{"compound": "monoclinic HfO2", "space_group": "P21/c", "system": "N on O's site next to Ti on Hf's site, charge +2, spin 1/2, on the O site with 3 Hf at a mean 2.08 Å, about C1 symmetry, nucleus: Hf with 6 O at 2.04 to 2.23 Å and 1 N at 2.34 Å, 2.34 Å from the atom with the most spin", "method": "PBEsol on HSE06 geometries", "remark": "hardly checked against measurements for such a metal; the isotropic part lacks core polarization", "isotropic ¹⁷⁷Hf hyperfine coupling a [MHz]": -9.24, "axial ¹⁷⁷Hf hyperfine coupling b (A∥ = a + 2b) [MHz]": -0.39}